When YZr$_4$O$_9$ [P1, no. 1] is calculated with r²SCAN+rVV10, the crystal density is 5.82 g cm⁻³, the signed distance to the hull of all other phases (positive above) is 85 meV per atom and the E$_{coh}$ per atom is 7.55 eV per atom.
When MgScHfN$_3$ [P3$_1$12, no. 151] is calculated with r²SCAN, the crystal density is 7.14 g cm⁻³, the signed distance to the hull of all other phases (positive above) is 2 meV per atom and the E$_{coh}$ per atom is 6.26 eV per atom.
When Tb$_3$AsSe$_3$ [I4$_1$32, no. 214] is calculated with r²SCAN+rVV10, the crystal density is 6.77 g cm⁻³.
When NiGaGe [R-3m] is calculated with r²SCAN, the crystal density is 7.47 g cm⁻³, the signed distance to the hull of all other phases (positive above) is 37 meV per atom, the E$_{coh}$ per atom is 4.05 eV per atom and the density of states at the Fermi level is 0.32 per eV per atom.
When AcNiBi$_2$ [P4/nmm, no. 129] is calculated with GGA-PBEsol, the crystal density is 10.79 g cm⁻³ and the density of states at the Fermi level is 0.70 per eV per atom.
When CsCu$_3$Sc$_{12}$Ge$_3$Te$_{12}$ [P$\bar{6}$2m, no. 189] is calculated with r²SCAN, the crystal density is 4.92 g cm⁻³, the signed distance to the hull of all other phases (positive above) is 23 meV per atom, the E$_{coh}$ per atom is 4.42 eV per atom and the density of states at the Fermi level is 0.36 per eV per atom.
We ran r²SCAN+U on Y$_7$Cu$_{15}$ZnTaO$_{32}$ [P1, no. 1] and found that its crystal density is 6.44 g cm⁻³ and its signed distance to the hull of all other phases (positive above) is 32 meV per atom.
We ran r²SCAN+rVV10 on Pt$_2$Au$_3$GeTe$_{12}$ [P2/m, no. 10] and found that its crystal density is 9.11 g cm⁻³, its signed distance to the hull of all other phases (positive above) is 26 meV per atom, its E$_{coh}$ per atom is 3.38 eV per atom and its density of states at the Fermi level is 0.45 per eV per atom.